the reaction Ti(N(CH3)2)2(C2H5)Cl* → Ti(N(CH3)2)2Cl* + C2H5* on Al-terminated Al3Ti(110) was studied in rev-vdW-DF2, where its Ti-C distance in the transition state (breaking bond) equals 2.69 Å, its magnitude of the transition state's imaginary frequency (rigid slab) equals 74 cm-1, its net Bader charge on the adsorbate in the transition state equals -1.33 e and its zero-point correction to the forward barrier equals -0.06 eV.